Calculated properties

| Crystal | System | Theory | Remark | Result |
|---|---|---|---|---|
| P substituting for Cu at the (211) twin boundary in θ-CuAl2 | segregant areal density 2.71 nm^-2 | DFT (r2SCAN) | may include another fault beside the boundary | minimum P-Cu distance 2.34 Å; minimum P-Al distance 2.54 Å; QTAIM (Bader) atomic charge of the P solute -1.78 e; extra boundary-normal displacement of the grains compared with the clean boundary (positive = expansion) 0.02 Å |
| P-decorated Σ3(111)/[1-10] coherent twin GB in fcc-Cu | dopant on Cu site, 1.51 dopant atoms/nm² | DFT (r2SCAN) | the solute's site lies off the boundary plane | minimum P-Cu distance 2.52 Å; QTAIM (Bader) atomic charge of the P solute -0.58 e; extra boundary-normal displacement of the grains compared with the clean boundary (positive = expansion) 0.00 Å |